Computed values

stibnite (S₃Sb₂), point defect P_{S}, on the 4c site with 3 Sb neighbours at a mean 2.72 Å | r2SCAN+rVV10 with HSE06 band edges (remark: an unsure finite-size correction; this method missed its lab check) | transition level above valence band (+5/-1) 0.66 eV | transition level below conduction band (+5/-1) 1.16 eV
CuAu-I ordered As₂GaIn, point defect Ti_{Ga}, net spin 0 μB at charge +1 and 1 μB at charge 0 | HSE06 | transition level above valence band (+1/0) 0.19 eV | transition level below conduction band (+1/0) 0.44 eV
HfO₄Zr in Pc, Sc_{Hf}–Ta_{Hf} center, an ordered alloy, in its lowest form at each charge | DD-r2SCAN (remark: not checked against measurements) | transition level above valence band (+1/0) 0.99 eV | pressure coefficient of the transition level's height above the valence band (+1/0) -2 meV/GPa | pressure coefficient of the transition level's depth below the conduction band (+1/0) 16 meV/GPa
hafnon (HfO₄Si), point defect Pdᵢ | DD-RSH-CAM (remark: a lower state may be missing; less sure for a partly filled d or f shell; this method missed its lab check) | transition level above valence band (+1/0) 4.89 eV | transition level below conduction band (+1/0) 4.01 eV | transition level above valence band (0/-2) 6.89 eV | transition level below conduction band (0/-2) 2.01 eV
monoclinic HfO2 in P21/c, Lu on Hf's site next to Ti on Hf's site, in its lowest form at each charge | HSEsol (remark: not checked against measurements) | transition level above valence band (0/-1) 0.48 eV | pressure coefficient of the transition level's height above the valence band (0/-1) 13 meV/GPa | pressure coefficient of the transition level's depth below the conduction band (0/-1) -2 meV/GPa
ceria (CeO2), Cu on the Ce site | DD-RSH-CAM (remark: less sure for a partly filled d or f shell; r2SCAN misplaces the host's 4f levels; a lower state may be missing; this method missed its lab check) | transition level above valence band (+1/-2) 2.06 eV | transition level below conduction band (+1/-2) 3.08 eV | transition level above valence band (-2/-3) 4.77 eV | transition level below conduction band (-2/-3) 0.37 eV
NH2 on Te's site in free-standing monolayer 2H-MoTe2 | rev-vdW-DF2 (remark: such values missed their lab check) | transition level above valence band (+1/0) 0.73 eV | transition level below conduction band (+1/0) 0.38 eV | transition level relative to the vacuum level (+1/0) -4.35 eV
2H-AlN, point defect O_{N}, net spin 0 μB at charge +1 and 1 μB at charge 0 | DD-r2SCAN (remark: one charge is never the lowest (negative U)) | transition level above valence band (+1/0) 5.84 eV | transition level below conduction band (+1/0) 0.81 eV
one Sn atom inserted into a silicon-rich a-SiN:H network containing 13% hydrogen, mean over cells' lowest sites | HSE06 on r2SCAN geometries (remark: not checked against measurements; the glass is a bond-switching model) | transition level above valence band (+2/0) 0.96 eV
O₄SiZr in I4₁/amd, point defect Vac_{Zr}, net spin 0 μB at charge -2 and 1 μB at charge -3 | HISS (remark: one charge is never the lowest (negative U); this method missed its lab check) | transition level above valence band (-2/-3) 2.80 eV | transition level below conduction band (-2/-3) 4.62 eV
baddeleyite (O₂Zr), C_{O}–Nb_{Zr} center, in its lowest form at each charge | HSE06 (remark: its two charges lie on unlike sites or axes; not checked against measurements) | transition level above valence band (+3/-1) 2.75 eV | pressure coefficient of the transition level's height above the valence band (+3/-1) -2 meV/GPa | pressure coefficient of the transition level's depth below the conduction band (+3/-1) -2 meV/GPa
antimonselite (Sb₂Se₃), point defect C_{Se}, on the 4c site with 3 Sb neighbours at a mean 2.87 Å | DD-RSH-CAM | transition level above valence band (+4/+2) 0.45 eV | transition level below conduction band (+4/+2) 0.93 eV | transition level above valence band (+2/-2) 0.68 eV | transition level below conduction band (+2/-2) 0.69 eV
Mg3CdTe4 in P-43m, Sn on Te's site, an ordered alloy | DD-RSH-CAM (remark: spin-orbit coupling matters here, and is left out) | transition level above valence band (-1/-2) 2.75 eV | transition level below conduction band (-1/-2) 0.60 eV
luzonite AlAs₄Ga₃ in P4̄3m, point defect Au_{Ga}, an ordered alloy | DD-RSH-CAM (remark: not converged with the cell's size; spin-orbit coupling matters here, and is left out; less sure for a partly filled d or f shell; a lower state may be missing) | transition level above valence band (0/-1) 0.44 eV | transition level below conduction band (0/-1) 1.45 eV
Al₄AsSb₃ in P4̄3m, point defect Coᵢ, an ordered alloy | DD-RSH-CAM (remark: a lower state may be missing; spin-orbit coupling matters here, and is left out; a less sure level; less sure for a partly filled d or f shell; this method missed its lab check) | transition level above valence band (+2/+1) 0.36 eV | transition level below conduction band (+2/+1) 1.11 eV
CaF2 in Fm-3m, C on F's site | DD-RSH-CAM (remark: the host's gap may be too wide) | transition level above valence band (+3/+2) 6.52 eV | transition level below conduction band (+3/+2) 6.83 eV | transition level above valence band (+2/+1) 6.91 eV | transition level below conduction band (+2/+1) 6.44 eV | transition level above valence band (-1/-2) 11.40 eV | transition level below conduction band (-1/-2) 1.94 eV